Calculations on Pd at an Ru site in a-Ru72B28 (mean over sites) with PBEsol on r2SCAN geometries (remark: not checked against measurements; a learned potential made the glass) yield an energy of substitution with Pd and Ru chemical potentials taken from the bulk elements of 0.27 eV.
Calculations on Ti_Ru in Ru(10-11) (site depth 2.3 Å) with BEEF-vdW on rescaled rev-vdW-DF2 geometries (remark: the same calculation in rev-vdW-DF2 missed its lab check on pure metals) yield a substitutional energy of Ti at the Ru site (μ_Ti and μ_Ru from the pure solids) of -1.36 eV and a ΔE_seg (this site minus the equivalent site at 4.4 Å depth) of -0.27 eV.
With RPBE on r2SCAN geometries, we obtain for La at an Ta site in a-Ni50Ta50 (mean over sites) (remark: not checked against measurements; a learned potential made the glass; only 2 sites gave a value) an energy of substitution with La and Ta chemical potentials taken from the bulk elements of 2.44 eV.
Calculations on Zr in place of one Si atom 0.4 Å below the Sc-terminated ScSi(010) surface (axes c < a < b) with rev-vdW-DF2 (remark: this method missed its lab check on pure metals; not fully relaxed) yield a substitutional energy of Zr at the Si site (μ_Zr and μ_Si from the pure solids) of 2.94 eV.